[PBEsol+SOC] tetragonal NpPd2Ge2 (No. 139), (100) face, 8.2 Å thick film: net magnetic moment μ = 0.78 μ_B/atom